crystal & system & functional & remark & result \\
\hline
amorphous Al2O3 with 7.2 OH per nm² & HfCl4 adsorbed on a full inhibitor layer of bis(dimethylamino)dimethylsilane (bound by SiMe2(NMe2)2 + H* → SiC4H12N* + C2H7N; 1.8 per nm²), 1.11 nm² cell & transition-state theory on HSE06-D3(BJ)//r2SCAN+rVV10 & not checked against measurements; one patch of a glass that a learned potential made; the slab has a lower form; with estimated vibrations & Arrhenius activation energy of molecular desorption at 250 °C 1.52 eV; log10(k$_{des}$/s⁻¹) for molecular desorption at 150 °C 0.6; log10(k$_{des}$/s⁻¹) for molecular desorption at 250 °C 4.1; log10(k$_{des}$/s⁻¹) for molecular desorption at 350 °C 6.4 \\
amorphous Si3N4 with 4.3 NH2 and 4.3 NH per nm², carrying the product of N-H* + Ru(EtCp)2 → N-Ru(EtCp)* + EtCpH & H2 adsorbed, 1.16 nm² of surface per supercell & transition-state theory on optB88-vdW//r2SCAN+rVV10 & not checked against measurements; one patch of a glass that a learned potential made; the precursor's own reaction is doubtful; the slab has a lower form & Arrhenius activation energy of molecular desorption at 250 °C 0.02 eV; log10(k$_{des}$/s⁻¹) for molecular desorption at 150 °C 12.6; log10(k$_{des}$/s⁻¹) for molecular desorption at 250 °C 12.6; log10(k$_{des}$/s⁻¹) for molecular desorption at 350 °C 12.7; log10(k$_{des}$/s⁻¹) for molecular desorption at 450 °C 12.7 \\
amorphous SiO$_2$ surface with a Si-CH$_3$ density of 4.1 nm⁻² & butanethiol adsorbed, 1.45 nm² of surface per supercell & transition-state theory on rev-vdW-DF2//r2SCAN+rVV10 & not checked against measurements; one patch of a glass that a learned potential made; the slab may have a lower form & Arrhenius activation energy of molecular desorption at 250 °C 0.45 eV; log10(k$_{des}$/s⁻¹) for molecular desorption at 150 °C 11.4; log10(k$_{des}$/s⁻¹) for molecular desorption at 250 °C 12.5 \\
clean copper (111) surface & MoCl5 adsorbed on a full inhibitor layer of 3-hexyne (bound by hexyne → C6H9* + ½ H2; 2.7 per nm²), 1.48 nm² of surface per supercell & transition-state theory on optB88-vdW//r2SCAN+rVV10 & not checked against measurements; with estimated vibrations & Arrhenius activation energy of molecular desorption at 400 °C 1.74 eV; log10(k$_{des}$/s⁻¹) for molecular desorption at 250 °C 0.9; log10(k$_{des}$/s⁻¹) for molecular desorption at 400 °C 4.7; log10(k$_{des}$/s⁻¹) for molecular desorption at 550 °C 7.0 \\
clean ruthenium (0001) surface & MoO2Cl2 adsorbed on a full inhibitor layer of acetic acid (bound by AcOH → C2H3O2* + ½ H2; 7.6 per nm²), less one molecule per cell,, 1.57 nm² of surface per supercell & transition-state theory on rev-vdW-DF2//r2SCAN+rVV10 & not checked against measurements; the adsorbed precursor is ionized, so this holds only at about one per cell; with estimated vibrations & Arrhenius activation energy of molecular desorption at 400 °C 0.48 eV; log10(k$_{des}$/s⁻¹) for molecular desorption at 250 °C 11.8; log10(k$_{des}$/s⁻¹) for molecular desorption at 400 °C 12.8 \\
amorphous MoO$_3$ with an OH density of 4.1 nm⁻², as a model of native Mo oxide & dichlorobis(cyclopentadienyl)hafnium adsorbed, 1.46 nm² of surface per supercell & transition-state theory on optB88-vdW//r2SCAN+rVV10 & not checked against measurements; one patch of a glass that a learned potential made & Arrhenius activation energy of molecular desorption at 250 °C 1.07 eV; log10(k$_{des}$/s⁻¹) for molecular desorption at 150 °C 5.6; log10(k$_{des}$/s⁻¹) for molecular desorption at 250 °C 8.0; log10(k$_{des}$/s⁻¹) for molecular desorption at 350 °C 9.7; log10(k$_{des}$/s⁻¹) for molecular desorption at 450 °C 10.8 \\
bare TiN(100) & Si2Cl6 adsorbed, 1.16 nm² cell & transition-state theory on r2SCAN+rVV10 & not checked against measurements; the adsorbed molecule has a nearly broken bond & Arrhenius activation energy of molecular desorption at 250 °C 2.99 eV; base-10 logarithm of the Arrhenius A factor for non-dissociative desorption in s⁻¹ at 250 °C 17.8; log10(k$_{des}$/s⁻¹) for molecular desorption at 150 °C -17.8; log10(k$_{des}$/s⁻¹) for molecular desorption at 250 °C -11.0; log10(k$_{des}$/s⁻¹) for molecular desorption at 350 °C -6.4; log10(k$_{des}$/s⁻¹) for molecular desorption at 450 °C -3.1 \\
clean tungsten (110) surface & (cyclopentadienyl)tris(dimethylamido)hafnium adsorbed on a full inhibitor layer of (dimethylamino)trimethylsilane (bound by SiMe3(NMe2) → SiC5H14N* + ½ H2; 2.0 per nm²), less one molecule per cell,, 1.48 nm² of surface per supercell & transition-state theory on optB88-vdW//r2SCAN+rVV10 & not checked against measurements; with estimated vibrations & Arrhenius activation energy of molecular desorption at 250 °C 1.97 eV; log10(k$_{des}$/s⁻¹) for molecular desorption at 150 °C 0.5; log10(k$_{des}$/s⁻¹) for molecular desorption at 250 °C 5.0; log10(k$_{des}$/s⁻¹) for molecular desorption at 350 °C 8.0 \\
amorphous HfO2 with 6.7 OH per nm² & tetrakis(tert-butoxo)hafnium adsorbed on a full inhibitor layer of butanethiol (bound by BuSH + OH* → C4H9S* + H2O; 3.3 per nm²), less one molecule per cell,, 1.19 nm² cell & transition-state theory on HSE06-D3(BJ)//r2SCAN+rVV10 & not checked against measurements; crowded by its periodic images; one patch of a glass that a learned potential made; with estimated vibrations & Arrhenius activation energy of molecular desorption at 250 °C 0.96 eV; log10(k$_{des}$/s⁻¹) for molecular desorption at 150 °C 9.3; log10(k$_{des}$/s⁻¹) for molecular desorption at 250 °C 11.6; log10(k$_{des}$/s⁻¹) for molecular desorption at 350 °C 13.0 \\
Cu$_2$O(100) slab with 5.6 bridge-bonded OH per nm² (native Cu oxide model) & bis(ethylcyclopentadienyl)ruthenium adsorbed on a full inhibitor layer of aniline (bound by aniline + OH* → C6H6N* + H2O; 4.2 per nm²), less one molecule per cell,, 1.43 nm² of surface per supercell & transition-state theory on HSE06-D3(BJ)//r2SCAN+rVV10 & not checked against measurements; with estimated vibrations & Arrhenius activation energy of molecular desorption at 250 °C 0.74 eV; log10(k$_{des}$/s⁻¹) for molecular desorption at 150 °C 9.4; log10(k$_{des}$/s⁻¹) for molecular desorption at 250 °C 11.1; log10(k$_{des}$/s⁻¹) for molecular desorption at 350 °C 12.3 \\
clean molybdenum (110) surface & MoCl5 adsorbed on a full inhibitor layer of diethyl sulfide (bound by Et2S → C2H5S* + C2H5*; 2.6 per nm²), 1.54 nm² of surface per supercell & transition-state theory on rev-vdW-DF2//r2SCAN+rVV10 & not checked against measurements; the inhibitors move aside, over an unknown barrier; with estimated vibrations & Arrhenius activation energy of molecular desorption at 400 °C 4.18 eV; log10(k$_{des}$/s⁻¹) for molecular desorption at 250 °C -22.2; log10(k$_{des}$/s⁻¹) for molecular desorption at 400 °C -13.2; log10(k$_{des}$/s⁻¹) for molecular desorption at 550 °C -7.5 \\
amorphous Ta2O5 with 4.7 OH per nm² & tetrakis(tert-butoxo)hafnium adsorbed, 1.27 nm² cell & transition-state theory on rev-vdW-DF2//r2SCAN+rVV10 & not checked against measurements; crowded by its periodic images; one patch of a glass that a learned potential made; the slab has a lower form & Arrhenius activation energy of molecular desorption at 250 °C 1.90 eV; log10(k$_{des}$/s⁻¹) for molecular desorption at 150 °C -0.7; log10(k$_{des}$/s⁻¹) for molecular desorption at 250 °C 3.7; log10(k$_{des}$/s⁻¹) for molecular desorption at 350 °C 6.6; log10(k$_{des}$/s⁻¹) for molecular desorption at 450 °C 8.7 \\
model of the native oxide film on cobalt, wurtzite CoO(0001) with bridging OH at a surface density of 5.7 nm⁻² & bis(ethylcyclopentadienyl)ruthenium adsorbed on a full inhibitor layer of acetic acid (bound by AcOH + OH* → C2H3O2* + H2O; 5.7 per nm²), less one molecule per cell,, 1.40 nm² of surface per supercell & transition-state theory on r2SCAN+rVV10 & not checked against measurements; with estimated vibrations & Arrhenius activation energy of molecular desorption at 250 °C 0.73 eV; base-10 logarithm of the Arrhenius A factor for non-dissociative desorption in s⁻¹ at 250 °C 18.2; log10(k$_{des}$/s⁻¹) for molecular desorption at 150 °C 9.5; log10(k$_{des}$/s⁻¹) for molecular desorption at 250 °C 11.2; log10(k$_{des}$/s⁻¹) for molecular desorption at 350 °C 12.3 \\